First-principles data

HfTiCN (No. 8), -1.5% uniaxial strain along [010] / r²SCAN / density of states within about 0.4 eV of the Fermi level 0.263 states/eV per atom
NiMoGeSi (No. 11) / PET-OMat-S (machine-learned potential) / lowest optical phonon at the zone centre (negative if imaginary) 86.90 cm⁻¹
antiperovskite GaNi3C / GGA-PBE / volume 11 Å³ per atom
InGaSeTe (P-6m2) / PET-OMat-S+D3(BJ) (machine-learned potential) / elastic constant C44 7.89 GPa / Poisson's ratio (Hill average) 0.280
Ni3PdSi2 (No. 164) / GGA-PBEsol / volume 12 Å³ per atom
PdCo (No. 59), +1.5% biaxial strain in the (010) plane / MEAM (force field) (remark: doubtful: it relaxed to a cell whose proportions differ from the given one's by over 8%) / energy relative to the unstrained cell 8.960 meV/atom / mean in-plane stress, positive in tension 7.171 GPa
WHfN2 (No. 187) / MACE-MPA-0 (machine-learned potential) / bulk modulus 190 GPa
B2 RhY / PW91 / calculated band gap 0.0 eV
zincblende zinc sulphide, +2.4% biaxial strain in the (001) plane / revPBE / mean electron mass 0.17 electron masses [experiment: unstrained ZnS (zincblende, F-43m): electron mass = 0.34 m_e (average mass at zone centre)]
HfGeZr2O8 (No. 1), -1.5% uniaxial strain along [100] / PET-MAD-S 1.6 (machine-learned potential) / volume 11 Å³ per atom
Al2Ga2SbAs3 (No. 42), at 4 GPa / GW (G₀W₀@PBE) / calculated smallest direct gap 1.481 eV
SnSi2O6 (No. 21) / GGA-PBEsol / energy of formation -2.3 eV per atom
Bi2PrO4I (No. 123), at 16 GPa / GGA-PBEsol / net moment 0.2 μB per atom
Ge3Si3N8 (No. 6) / GGA-PBEsol / hole mass (harmonic mean over directions) 1.311 m_e
Cs3BrI2 (C2/m), at 6 GPa / PBE0@PBE / calculated band gap 5.3 eV
Co6HfGe4Si2 (No. 187) / GGA-PBEsol / volume 12 Å³ per atom
hafnia (No. 137), +3% biaxial strain in the (001) plane, other dimensions held / GGA-PBE / calculated smallest direct gap 4.284 eV [experiment: unstrained HfO2 (phase not stated): smallest direct gap = 5.9 eV]
Ga2AsSb (No. 156), on the lattice of Al2AsSb / GGA-PBEsol / elastic constant C44 27.67 GPa / Poisson's ratio (Hill average) 0.246 / longitudinal speed of sound in a polycrystal 4.276 km/s / transverse speed of sound in a polycrystal 2.483 km/s / elastic Debye temperature 276.8 K
Y2ScInN4 (C2/m), +2.4% uniaxial strain along [001] / PET-MAD-S 1.6+D3(BJ) (machine-learned potential) / volume 13 Å³ per atom
Al3InB2N6 (No. 156) / GGA-PBEsol (remark: doubtful: it includes the strain energy of another functional's geometry) / energy of formation -0.8 eV per atom
ScSb3Se2Te4 (No. 160) / SevenNet-0+D3(BJ) (machine-learned potential) / energy of formation -0.5 eV per atom
Au2SrS4 (No. 88) / HSE06@PBE / calculated smallest direct gap 1.770 eV
half-Heusler BiNiLu (No. 216) / r²SCAN / calculated smallest direct gap 0.532 eV
AuCuSn8 (C222) / r²SCAN (remark: doubtful: it includes the strain energy of another functional's geometry) / energy of formation 0.1 eV per atom